DFT results

r²SCAN predicts that a molybdenum-for-tungsten substitution (Mo_{W}) (site 4 of 5) in V₂W₅C₂N₅ (P3m1, No. 156) (6.67% Mo substitution) has a DOS within ~0.4 eV of E_F of 0.320 states/eV per atom. rVV10 gives Sb substituting for Ti in HfTiSe4 (P2/m) (1 in 4) a DOS within ~0.4 eV of E_F of 0.300 states/eV per atom. PBEsol gives a neutral Nb-on-Al antisite in Ti3Nb2Al2C3 (R-3m) (40-atom cell) a DOS within ~0.4 eV of E_F of 0.437 states/eV per atom. BEEF-vdW gives a neutral zinc-on-copper antisite defect (ZnCu) in Cu₂ZnSnSe₂Te₂ (Fmm2, No. 42) (supercell size: 32 atoms) a DOS within ~0.4 eV of E_F of 0.202 states/eV per atom.